{"formula": "BaF2", "sg": "Cmc21, no. 36", "xc": "r2SCAN+rVV10", "magnetic moment [μB/atom]": 0.00}
{"formula": "Ag2HgO2", "sg": "P41212, no. 92", "xc": "r2SCAN+rVV10", "magnetic moment [μB/atom]": 0.00}
{"formula": "LiAsSe", "sg": "P21/m, no. 11", "xc": "r²SCAN", "magnetic moment [μB/atom]": 0.00}
{"formula": "NaBi3O4I2", "sg": "Cmcm, no. 63", "xc": "GGA-PBE", "magnetic moment [μB/atom]": 0.00}
{"formula": "Th3Pd3Sb4", "sg": "I-43d, no. 220", "xc": "GGA-PBE", "magnetic moment [μB/atom]": 0.00}
{"formula": "UFe2Si2", "sg": "I4/mmm, no. 139", "xc": "r²SCAN", "magnetic moment [μB/atom]": 0.43}
{"formula": "SrPdTe", "sg": "P63/mmc, no. 194", "xc": "GGA-PBE", "magnetic moment [μB/atom]": 0.00}
{"formula": "CuSeO4·H2O", "sg": "P-1, no. 2", "xc": "r2SCAN+rVV10", "magnetic moment [μB/atom]": 0.00}
{"formula": "Tl2CoI4", "sg": "P21/m, no. 11", "xc": "r2SCAN+U+rVV10", "magnetic moment [μB/atom]": 0.00}
{"formula": "RaHfF6", "sg": "Fm-3m", "xc": "GGA-PBEsol", "magnetic moment [μB/atom]": 0.00}
{"formula": "HoLuS3", "sg": "R32, no. 155", "xc": "r²SCAN", "remark": "4f moments left out", "magnetic moment [μB/atom]": 0.00}
{"formula": "ZnCoMn2F8", "sg": "Immm, no. 71", "xc": "GGA-PBE", "magnetic moment [μB/atom]": 0.00}
{"formula": "Rb2NiP2", "sg": "I4/mmm, no. 139", "xc": "r²SCAN", "magnetic moment [μB/atom]": 0.00}
{"formula": "LiCuMnSe2", "sg": "P3m1, no. 156", "xc": "r²SCAN", "magnetic moment [μB/atom]": 0.00}
{"formula": "LiZn2AlS4", "sg": "I-42m, no. 121", "xc": "r²SCAN", "magnetic moment [μB/atom]": 0.00}
{"formula": "NaAgBr2", "sg": "P4/mmm, no. 123", "xc": "r²SCAN", "magnetic moment [μB/atom]": 0.00}
{"formula": "La2NiN2", "sg": "I4/mmm, no. 139", "xc": "r²SCAN", "magnetic moment [μB/atom]": 0.00}
{"formula": "YMgAu2", "sg": "Fm-3m", "xc": "r²SCAN", "magnetic moment [μB/atom]": 0.00}
{"formula": "Fe3O2F5", "sg": "Cc, no. 9", "xc": "r2SCAN+U", "magnetic moment [μB/atom]": 0.00}
{"formula": "RbNi3O4", "sg": "P4/mmm, no. 123", "xc": "r2SCAN+rVV10", "remark": "the magnetic order is undecided", "magnetic moment [μB/atom]": 0.38}
{"formula": "MgCo2Ga5", "sg": "Pnnm, no. 58", "xc": "GGA-PBE", "magnetic moment [μB/atom]": 0.00}
{"formula": "Y3Mn2N5", "sg": "Immm", "xc": "r²SCAN", "magnetic moment [μB/atom]": 0.00}
{"formula": "LiLaH3", "sg": "Pm-3m, no. 221", "xc": "GGA-PBE", "magnetic moment [μB/atom]": 0.00}
{"formula": "Pt2Ge", "sg": "Fm-3m, no. 225", "xc": "GGA-PBE", "magnetic moment [μB/atom]": 0.00}